Computed values

GGA-PBEsol run on tetragonal Be₂GeSiP₄ (I4̄, no. 82) finished: Debye temperature (elastic) = 611.1 K
PET-OMat-S (machine-learned potential) run on tetragonal RhAg₂Zn₄ (I4/mmm, no. 139) finished: K0 = 99 GPa
GGA-PBEsol run on trigonal CsKLi₂Te₂ (P3̄m1, no. 164) finished: static dielectric constant κ = 9.3
vdW-DF2 run on Mg2SnSiO6 (R3) finished: E_f = -2.59 eV per atom
PBEsol+U+D3(BJ)-ATM run on ZnV2O6 (C2) (remark: doubtful: this method may have relaxed the cell to another structure than the given one) finished: one-third of the trace of the high-frequency dielectric tensor = 4.521
r2SCAN+D3(BJ) run on baddeleyite-type TiO₂ finished: minimum optical phonon frequency ω_min at the Γ point (imaginary modes negative) = 132.3 cm-1, one-third of the trace of the high-frequency dielectric tensor = 6.934, mean long-wavelength refractive index = 2.633 [lab value: TiO2 (phase not stated): refractive index = 2.9 (at 488 nm, 298 K); TiO2 (rutile, P42/mnm): electronic permittivity = 7]
PBEsol+SOC run on cubic ZrPtCoAl (F4̄3m, no. 216) (remark: not the ground state) finished: net magnetic moment μ = 0.37 μB per atom
r²SCAN run on hexagonal BaPdO₃ (P6₃mc, no. 186) finished: volume per atom = 15.1 Å^3/atom
DFT-LDA run on AsAt3 (R-3) finished: electron band mass = 0.36 m_0
PET-OMAD-S+D3(BJ) (machine-learned potential) run on rhombohedral Na₂ZrCl₆ (R3̄, no. 148) finished: volume per atom = 24.0 Å^3/atom
GGA-PBEsol run on Mn2GaSi (P4/mmm) finished: ρ_calc = 7.235 g cm⁻³, mean nearest-neighbour (NN) spacing = 2.486 Å, a-axis lattice constant = 2.643 Å, c = 6.825 Å, mean Ga-site bond distance (CN = 14) = 2.743 Å
GGA-PBEsol run on tetragonal Mg₂Cd₂ZnS₅ (I4̄m2, no. 119) finished: mh* (harmonic average over directions) = 0.504 m_0, modulus of rigidity (Hill average) = 19.81 GPa, E_VRH = 53.75 GPa, C11 = 96.16 GPa, C12 = 36.44 GPa
PET-OMat-S (machine-learned potential) run on orthorhombic SrAs (Immm, no. 71) finished: minimum optical phonon frequency ω_min at the Γ point (imaginary modes negative) = 77.38 cm-1
GFN1-xTB (tight binding) run on orthorhombic Si₂Ge₃C (Imm2, no. 44), -0.5% biaxial strain in the (001) plane finished: minimum optical phonon frequency ω_min at the Γ point (imaginary modes negative) = 72.44 cm-1
HSE run on orthorhombic HfNbFe (Imma, no. 74) (remark: without LO-TO splitting) finished: highest Γ-point phonon frequency = 315 cm-1
MS0 run on trigonal ZnHfN₂ (P3m1, no. 156) finished: calculated lowest direct band-gap energy E_dir = 2.767 eV
AM05 run on tetragonal Pt₂AgZn (P4/mmm, no. 123) finished: calculated bandgap = 0.00 eV
r2SCAN+D4 run on monoclinic Fr₂Cs₃HBr₄ (Cm, no. 8) finished: one-third of the trace of the high-frequency dielectric tensor = 2.570, mean long-wavelength refractive index = 1.603
PET-OMat-S (machine-learned potential) run on tetragonal Ir₃NiSi₂ (P4̄m2, no. 115) finished: modulus of rigidity (Hill average) = 61.82 GPa, E_VRH = 169.9 GPa, C11 = 299.6 GPa, C12 = 223.8 GPa, C13 = 148.8 GPa, C33 = 381.9 GPa
GGA-PBEsol run on orthorhombic La₂Ti₄PdRh₃ (Amm2, no. 38) (remark: doubtful: it relaxed to a cell whose proportions differ from the given one's by over 8%) finished: N(E) within ~0.4 eV of EF = 0.873 states/eV per atom, modulus of rigidity (Hill average) = 32.76 GPa, E_VRH = 90.08 GPa, max. Γ phonon freq. (computed cell) = 310.7 cm-1, mixing energy relative to LaTi₂Rh₂ and LaTi₂Pd₂ in the I4/mmm structure = -10.57 meV per atom, VRH Poisson's ratio = 0.375
HSE12 run on tetragonal Zr₃ScAg₄ (I4mm, no. 107) finished: calculated bandgap = 0.00 eV
r²SCAN run on orthorhombic Mg₂AuGa₃ (Pmm2, no. 25) finished: E_f = -0.25 eV per atom
HISS+SOC run on Sc2AlN3 (Cmcm) finished: calculated lowest direct band-gap energy E_dir = 2.303 eV, mh* (harmonic average over directions) = 0.400 m_0
HSE run on Ti4CN3 (Cmmm) (remark: doubtful: it includes the strain energy of another functional's geometry) finished: E_f = -1.69 eV per atom